First-principles data

Formula	System	Theory	Remark	Calculated electronic band gap (counting any defect levels) [eV]
polar orthorhombic Hf0.25Zr0.75O2 (space group 29) with cation-site Ca at 6.25% and compensating O vacancies on 3.12% of the O sublattice	relaxed lattice parameters and positions (zero stress), one Zr23Hf7Ca2O62 SQS, no configurational averaging	HSE06 hybrid DFT	not checked against measurements	5.11